crystal  case  functional  remark  C 1s photoelectron binding-energy shift ΔEb, taking C bonded to 3 H and Al in gaseous Me2Al(O-i-Pr) as zero [eV]
α-cristobalite SiO2(101) with 4.9 Q³ silanols/nm²  C atom (in C4H10AlO4; bonded to 2 H, O and Al) of the adsorbed product of the step O-AlMe(OiPr)* + O3 → O-Al(OiPr)(CH2-OOOH)* (earlier: AlMe2(OiPr) monomer binds at O-H and loses Me as CH4), 0.61 nm⁻² coverage  PBEsol ΔSCF on r²SCAN+rVV10 geometries  not checked against measurements; the product may have lower forms  1.46